- AgBa2RbBr6 (space group R3): PBEsol (remark: without LO-TO splitting) ω_max(Γ) 136 1/cm
- GeSi5 (space group Imm2), under uniaxial strain of -1.5% in the [010] direction: HSE06 computed VBM–CBM gap 0.96 eV
- In4Al3As2P5 (space group R3m): vdW-DF (remark: doubtful: it includes the strain energy of another functional's geometry) formation enthalpy -0.39 eV atom⁻¹
- ordered K0.5Na0.5LiS (space group P4mm): PBEsol (remark: without LO-TO splitting) ω_max(Γ) 427 1/cm
- BaNaSF (space group P4/nmm): LDA atomic volume 21.0 Å3/atom
- Sb2SSeTe (space group P21/m): r2SCAN+D3(BJ) min. optical phonon freq. at Γ (imag. as negative) 27.33 1/cm
- Sn4AsBr5 (space group C2/m): r2SCAN hole conductivity effective mass (directional harmonic mean) 0.142 m0, highest Gamma-point phonon wavenumber of the calculated cell 164.3 1/cm
- GaPt2Mg (space group I4/mmm): PBEsol mean density of states in a window of roughly ±0.2 eV centred on EF 0.207 states/eV per atom, mean carrier speed at the Fermi energy 10.99 10⁵ m/s, Hill shear modulus 61.43 GPa, Young's modulus (Voigt–Reuss–Hill average) 164.7 GPa, c11 220.3 GPa, c12 169.8 GPa